formula & symmetry & case & theory & result \\
\hline
orthorhombic Ge2N2O & Cmc21 & - & BLYP & calculated bandgap 2.99 eV \\
AuAgO2 & R-3m & on the lattice of ScAgO2 & r2SCAN meta-GGA & calculated bandgap 0.00 eV \\
tetragonal MgPb4SSe4 & I4/m & (001) in-plane biaxial strain of +1%, no out-of-plane cell relaxation & PET-OMAD-S (machine-learned potential) & strain energy per atom 2.187 meV per atom; mean in-plane stress (negative in compression) 1.281 GPa \\
monoclinic hafnium molybdenum nitride Hf3Mo4N7 & C2/m & - & MACE-MPA-0 (machine-learned potential) & K0 285 GPa \\